Computed values

r2SCAN meta-GGA run on Cs4CuKO2Se [P4/mmm] finished: lattice parameter a = 5.959 Å, c-axis lattice parameter = 8.778 Å, ρ_calc = 3.970 g/cm³, average nearest-neighbor distance = 2.635 Å
DFT (PBEsol) run on BaBiCl5ILi [P1] finished: volume per atom = 30.6 A^3/atom